Computed values

HSE06 gives Zr_Hf in ferroelectric orthorhombic hafnium dioxide (net spin 0 μB at charge 0 and 1 μB at charge -1) (remark: from an extrapolated curve; such values missed their lab check) a reorganization energy in charge state -1, from the optimized geometry of charge state 0 of 0.75 eV and a Huang–Rhys factor S for relaxation in charge state -1 from the geometry of charge state 0 of 17.
rev-vdW-DF2 predicts that the band of the Ga-O stretch of OH bonded to Ga (one mode per cell) at the reacting site before the step O-H* + O-SiH3* → (O)2SiH2* + H2 (earlier: SiH3(NiPr2) binds at O-H and loses NiPr2 as HNiPr2) on InGaZnO4 (amorphous, surface OH: 6.9 nm⁻²) (1.2 nm² cell) (remark: not checked against measurements; one small patch, and a learned potential made the glass) has an IIR per cell (E ⊥ surface) of 10 km/mol.
r²SCAN+rVV10 predicts that the band of the rock of CH3 bonded to C (mixed with the twist of CH2 bonded to C and Ir; twist of CH2 bonded to C and Zn; the highest in wavenumber of 3 such; 2 modes per cell) at the reacting site before the step ZnEt* → Zn* + Et* (earlier: ZnEt2 dissociates at its bond to Et) on bare Ir(111) (1.0 nm² cell) (remark: not checked against measurements; noisy force constants) has an IIR per cell (E ⊥ surface) of 0.0 km/mol.
HSE06 (relaxed in HSE06) predicts that an O vacancy occupied by a single H atom in amorphous In-Ga-Zn-O (In:Ga:Zn = 1:1:4) (remark: a learned potential made the glass; not checked against measurements; the RPA puts such levels lower in energy; some of its traps are shallow in r2SCAN, and may ionise in a larger cell; at some sites another trap is over 1 eV lower) has a std. dev. of ε(+1/-1) across sites, each charge state taken after any hop to lower energy of 0.20 eV.
LAK on r²SCAN geometries gives an O atom (bonded to 1 In and 3 Zn; 3.24 Å from the defect) at an O vacancy with one H 3.4 Å away (charge -1; as H on metal; the missing O was bonded to 4 Zn; the metals nearest to the vacant site are In at 1.8 Å, Zn at 1.9 Å, Zn at 1.9 Å, Zn at 2.7 Å and Zn at 3.1 Å) in amorphous indium zinc oxide with an atomic In:Zn ratio of 1:3 (remark: such values missed their lab check; a learned potential made the glass; it may ionize in a larger cell; metals trap two of the electrons, and in HSE06 such forms are almost never as stable as charge +1) a C_Q(¹⁷O) of 2.94 MHz.
ωB97X-D3(BJ) predicts that the association complex formed by Ru(CH3)2Cl2 and Al(CH3)3 in the gas phase before they exchange ligands to yield Ru(CH3)3Cl and Al(CH3)2Cl (triplet) has a length of the Ru–Cl bond that is cleaved in the reaction of 2.42 Å, a Mayer bond order of the Ru–Cl bond broken in the reaction of 0.63, a length of the Al–C bond that is cleaved in the reaction of 2.03 Å, a Mayer bond order of the Al–C bond broken in the reaction of 0.77, a Ru-C internuclear distance for the bond formed in going from reactants to products of 2.52 Å and a Mayer bond order of the new Ru–C bond made by the reaction of 0.33.
harmonic transition-state theory on optB88-vdW//rev-vdW-DF2 predicts that the reaction AlH3(N(CH3)3)* → AlH2(N(CH3)3)* + H* on Al-terminated Al3Ta(110) precovered with 7.2 Br per nm² (1.4 nm² cell) (remark: the same calculation in rev-vdW-DF2 missed its lab check on clean surfaces' barriers; the surface itself rearranges; the layer has a lower arrangement that the search missed; may include a further rebuilding of the surface; may be too fast, as any rise to the separated fragments isn't counted) has a log₁₀ of the forward rate constant kf (s⁻¹) at 200 °C of 0.8, a log₁₀ of the forward rate constant kf (s⁻¹) at 300 °C of 2.6 and a log₁₀ of the forward rate constant kf (s⁻¹) at 400 °C of 3.8.
transition-state theory on rev-vdW-DF2//r²SCAN+rVV10 gives the reaction O-SiH2(NEt2)* + H2O2 → O-SiH2(OOH)* + HNEt2 (co-reactant's ligand exchange; following O-H* + SiH2(NEt2)2 → O-SiH2(NEt2)* + HNEt2; the grafted Si is bonded to one O of the surface) on α-cristobalite SiO2(101) with 4.9 single silanols per nm² (1.63 nm² cell) (remark: r2SCAN+rVV10 missed its lab check on barriers; other bonds change too) a lg(k/s⁻¹) for passage over the barrier from the adsorbed state at 300 °C of 10.1 and a lg(k/s⁻¹) for passage over the barrier from the adsorbed state at 400 °C of 10.5.
HSE06-D3//r²SCAN+rVV10 gives MoF6 on GaN(0001), top Ga atoms three-quarters OH-terminated and one-quarter H2O-terminated (coverage 0.95 per nm², intact) (remark: not checked against measurements; partly dissociated, with a bond stretched by over 18%; the slab has an unscreened polarization field; the surface is metastable, as it has a lower form; at best metastable, as a reacted form is lower in r2SCAN+rVV10; a bond of the surface opens) a binding energy to the surface (negative if bound) of -1.31 eV.
PBEsol on r²SCAN geometries gives Cd diffusion via vacancies in vanadium aluminum carbide in P63/mmc (on Al's site, paired with a vacancy of Al) (remark: the same calculation in r2SCAN missed its lab check; diffusion in real samples may be far faster) a Q with thermal equilibrium vacancies (relative to bulk Al) of 3.71 eV.
optB88-vdW//rev-vdW-DF2 gives the reaction Al(dmap)I* → Al(dmap)* + I* on Al/Cu-terminated θ-CuAl2(101) (dmap: 1-dimethylamino-2-propoxide) (remark: the same calculation in rev-vdW-DF2 missed its lab check) a forward activation barrier from the adsorbed reactant of 0.32 eV.
HISS + transition-state theory with a kT/h prefactor gives an N vacancy near the SiO2/polar-GaN interfaces (0.7 Å into the GaN from interface 2, the N face, (000-1), of GaN against SiO2, total charge +1, reaction: among the atoms of the N vacancy + H2, a step that breaks Ga-H and Si-H and forms Ga-H and Si-H) (remark: one path at one site in one model; a more direct path may be much lower; not checked against measurements) a log10 of the zero-point-energy-corrected forward reaction frequency in Hz (s⁻¹) at 125 °C of 1.7 and a log10 of the zero-point-energy-corrected forward reaction frequency in Hz (s⁻¹) at 400 °C of 6.5.
DLPNO-CCSD(T)/CBS//B3LYP-D4 plus ωB97M-V/SMD solvation predicts that Si–F bond cleavage in Si(OH)3-F by OH⁻ in aqueous solution (4 further explicit waters, etchant at 1 mol/L, associative path) (remark: this method missed its lab check; the change with temperature is unreliable) has a log10 of the Eyring rate constant per bond (s⁻¹) at 80 °C and 1 M etchant of 5.7.
HSE06 predicts that F_i in HZO in P21 (an ordered alloy) (remark: a lower state may be missing; the guest may have taken a host atom's site; the carriers may be the host's own; a charge may not be stable; a further charge may be stable; this method missed its lab check) has a most positive thermodynamically stable charge state of 2 e.
r2SCAN gives a vacant Ga site holding 2 added H near the interface between amorphous Al2O3 and the amorphous InGaZnO4 beneath it (2.2 Å into the amorphous InGaZnO4 from interface 1) (remark: one site in one model; an unsure charge correction; the passivant doesn't stay bonded at the defect; includes a wider rearrangement of the stack; not checked against measurements) a binding energy of 2 H atoms relative to separate interstitials 4.7 Å into amorphous InGaZnO4 (positive if bound), Fermi level in the middle of the amorphous InGaZnO4 band gap of 0.60 eV and a BE (positive if bound) vs. 2 separate interstitial H 4.7 Å into a-InGaZnO4, EF set at the a-InGaZnO4 CBM of 1.05 eV.
PBEsol predicts that polar orthorhombic (Pca21) ZrO2 with uncompensated vacancies on 3.12% of the O sites (clamped to the polar phase's (111) plane at +2% biaxial strain, in its own lowest orientation, Zr32O62 cell) (remark: not checked against measurements) has an energy relative to the polar orthorhombic Pca2_1 film of 0.0 meV per formula unit.
r2SCAN gives an O atom (bonded to 1 In and 2 Ga; 2.94 Å from the defect) at an O vacancy holding one H (charge +1; as H on metal; the missing O was bonded to 2 In and 2 Ga; nearest metals Ga at 1.9 Å, In at 2.3 Å, Ga at 2.5 Å, In at 2.8 Å and Ga at 3.6 Å) in amorphous mixed oxide of indium, gallium and zinc in the atomic proportions 2:3:1 (remark: not checked against measurements; a learned potential made the glass; without the cell's charged background, about 0.2 eV higher per unit of positive charge; with the core hole its sign may differ) an O 1s binding energy shift in the initial-state approximation, relative to the O mean in the pristine film of 0.05 eV and an O 1s BE shift (initial state only, same atom, defective minus pristine) of -0.04 eV.
r²SCAN on HSE06 geometries predicts that N on O's site next to a vacancy of Al in theta-Al2O3 in C2/m (charge -1, spin 1/2, on the Al site with 4 O at a mean 1.77 Å and the O site with 3 Al at a mean 1.79 Å, about C1 symmetry, nucleus: Al with 5 O at 1.79 to 2.06 Å, part of the defect, 4.82 Å from the atom with the most spin) (remark: this charge is never the stable one) has a ²⁷Al CQ of -12.9 MHz and a net spin within the atom's Voronoi cell of 0.000 electrons.
LAK on r²SCAN geometries gives an In atom (bonded to 6 O; 3.85 Å from the defect) at an O vacancy holding two H (charge 0; as two H on metals; the missing O was bonded to 3 In; nearest metals In at 2.0 Å, In at 2.3 Å, In at 2.5 Å, Zn at 2.9 Å and In at 3.4 Å) in amorphous In-Zn oxide (In:Zn = 5:1) (remark: such values missed their lab check, which had only other elements; a learned potential made the glass; the sign means little, as η is near 1) a ¹¹⁵In NQCC (C_Q) of 185 MHz.
rev-vdW-DF2 gives the surface step NH3* + F* → NH2* + HF* on the Si/Ti-terminated (131) surface of C54 TiSi2, indexed with a < b < c a r(N···H) of the scissile bond in the transition structure of 4.78 Å, a forming H-F bond distance at the TS of 0.96 Å, a rigid-slab imaginary frequency at the first-order saddle point, given as a positive number of 215 1/cm, a net adsorbate charge at the transition state from Bader analysis of -0.52 e and a change in forward activation energy on including zero-point energy of -0.14 eV.
r2SCAN gives P_Si at the C core of the vacancy-type Frank partial in silicon carbide in P63mc (4H polytype, Burgers vector 1/4[0001], line along ⟨11-20⟩, fault plane (0001), lowest core structure found, one defect per 12.3 Å of line) a nearest-neighbour distance of P in the bulk, charge state +1 of 1.82 Å and a Löwdin partial charge of P in the bulk for the +1 charge state of 1.30 e.
r²SCAN molecular dynamics predicts that the recoil ejection of P from the surface of bare InP(110) surface (kick 50° from the outward normal at a random open azimuth to the P atom, which has 3 P-In bonds to the surface and lies 0.01 Å below the highest atom, 1.47 nm² cell at 0 K, one trajectory after a recoil of 6.967 eV) has an increase in potential energy at t = 12.78 fs of 1.69 eV, an increase in potential energy at t = 24.53 fs of 2.75 eV, an increase in potential energy at t = 37.75 fs of 3.55 eV, an increase in potential energy at t = 50.39 fs of 4.17 eV, an increase in potential energy at t = 67.21 fs of 4.72 eV and an increase in potential energy at t = 92.42 fs of 4.99 eV.
HSE06 on r²SCAN geometries predicts that a Zn atom (bonded to 4 O at 1.90 to 2.07 Å) (the higher in coupling of 2 such) in amorphous gallium zinc oxide with an atomic Ga:Zn ratio of 1:5 (defect-free, quenched sample 5) (remark: such values missed their lab check; a learned potential made the glass) has a C_Q(⁶⁷Zn) of 26.6 MHz.
r2SCAN gives a vacant Ga site holding 3 added H near the interface between amorphous SiO2 and the amorphous InGaZnO4 beneath it (2.6 Å into the amorphous InGaZnO4 from interface 1) (remark: one site in one model; shallow levels aren't counted; includes a wider rearrangement of the stack) a preferred charge state for a Fermi level at the valence band top of amorphous InGaZnO4 of 2 e and a stable charge state at the CBM of amorphous InGaZnO4 of 0.00 e.
LDA on r²SCAN+rVV10 geometries gives a shorted MIM capacitor with a wurtzite Al0.67Sc0.33N(0001) dielectric and Pt(111) electrodes (8 cation planes thick, ordered alloy with zigzag chains of the rarer cation, fcc Pt strained to fit the film, abrupt single-domain model, with Ta in place of the metal of the electrode's first plane at its top interface) (remark: not checked against measurements; an electrode reconstructed; such voltages were far off in lab checks, mostly with the wrong sign) a (φn^top − φn^bottom)/e at zero displacement field of -0.67 V.
TASK predicts that an O vacancy close to the o-HfO2(100)/a-Al2O3 heterointerface (5.8 Å into the orthorhombic HfO2 from interface 2, at a site bonded to 3 Hf) (remark: one site in one model; a metastable level in HSE06; the same calculation in HSE06 missed its lab check) has a trap energy above the o-HfO2 valence band maximum, 0/-1 transition of 5.05 eV and a trap energy above the o-HfO2 valence band maximum, -1/-2 transition of 5.00 eV.
ωB97X-D3(BJ) gives the oxidative addition (OA) saddle point of the gas-phase reaction RhH(CO)3 + Si2H6 → RhH(SiH3)2(CO)3 (singlet path) an interatomic distance of the Si–Si bond undergoing cleavage of 2.40 Å, a MBO(Si–Si) for the bond being broken of 0.84, a d(Rh-Si), shorter forming bond of 2.86 Å, a Mayer bond order of the shorter incipient Rh-Si bond of 0.20, a length of the longer forming Rh–Si bond of 2.88 Å and a Mayer bond order, Rh-Si, longer of the forming bonds of 0.19.
rev-vdW-DF2 gives an ordered monolayer of the carboxylic acid C7H5F9O2 (R-COOH → RCOO* + ½ H2, R = 1H,1H,2H,2H-perfluorohexyl) on bare W(110) (2.83 molecules per nm², 1 per cell) (remark: this kind of calculation missed its lab check; such changes were mostly too negative; a carboxylate has bent over, and binds through its carbon too) a ΔΦ of 0.00 eV.
r²SCAN-D4/SMD//B3LYP-D4 gives the aqueous cleavage of the B-O bond of B(OH)2-OSi(OH)3 (a cluster model of borosilicate glass) by acid hydrolysis with H3O⁺ (4 further explicit waters, etchant at 1 mol/L, associative path) (remark: this method missed its lab check; probably too high, as the hydronium must stay beside the bond) a relative Gibbs energy of the pre-reactive complex (25 °C, separated reactants as zero) of 19.6 kJ mol⁻¹, a first transition-state free energy referenced to the reactants at infinite separation (boron–oxygen bond formation, 25 °C) of 51.9 kJ mol⁻¹, a G_rel of the 1st intermediate (adduct, T = 25 °C, referenced to separated reactants) of 39.0 kJ mol⁻¹, a G_rel of intermediate 2 (adduct, 25 °C, reference: reactants at infinite separation) of 54.8 kJ mol⁻¹, a Gibbs energy of the third activated complex (breaking of the B-O bond and transfer of H) minus that of the separated reactants at 25 °C of 56.6 kJ mol⁻¹ and a relative free energy of the product complex (PC) at 25 °C, with the sum of the isolated reactants set to zero of 22.1 kJ mol⁻¹.
r2SCAN gives a Ga_Al-N_i pair in aluminum nitride (in its lowest form at each charge) (remark: not checked against measurements) an algebraically smallest eigenvalue of Pij, the elastic dipole tensor, in the +2 charge state with EF at the valence-band edge (positive if the crystal expands) of 10.0 eV, a middle eigenvalue of the elastic dipole tensor, charge state +2, EF at the valence band maximum (positive for lattice expansion) of 11.6 eV and a largest eigenvalue of the defect force-dipole tensor at charge +2, with the Fermi level at the valence band edge (positive when the defect expands the lattice) of 32.5 eV.
harmonic transition-state theory on r²SCAN+rVV10//rev-vdW-DF2 predicts that the reaction Al(CH3CH(CH2)CH3)2(Cp)* → Al(CH3CH(CH2)CH3)2* + (Cp)* on Al/Cu-terminated η2-CuAl(001) (axes b < c < a) (remark: the same calculation in rev-vdW-DF2 missed its lab check on barriers; an adsorbate's ring lies on the surface, and has nearly left its metal) has a log₁₀ of the forward rate constant kf (s⁻¹) at 200 °C of 10.6, a log₁₀ of the forward rate constant kf (s⁻¹) at 300 °C of 11.3 and a log₁₀ of the forward rate constant kf (s⁻¹) at 400 °C of 11.8.
optB88-vdW on rev-vdW-DF2 geometries predicts that an ordered monolayer of the sulfonic acid C18H38O3S (R-SO3H → RSO3* + ½ H2, R = octadecyl) on clean NiAl(110) (4.33 molecules per nm², 1 per cell) (remark: not checked against measurements) has a reaction energy per molecule relative to the uncoated surface and gas-phase molecules (negative = favorable) of -4.08 eV.